Calculated properties

Within r2SCAN, BaZnOSe in P3m1 is found to have a rigidity modulus of 22.5 GPa, an E of 59.5 GPa, a Poisson ratio (ν) of 0.32, a ρ_calc of 5.39 g/cm3, a bulk modulus of 55.8 GPa and a universal anisotropy index (5G_V/GR + KV/KR − 6) of 1.4.